DFT results

crystal & method & remark & interfacial work of separation [J/m2] \\
\hline
Zr$_{2}$N$_{2}$S(0001) covered by Mo$_{3}$Ge(111) & r2SCAN+rVV10 & this method failed a lab check: work of separation & 2.71 \\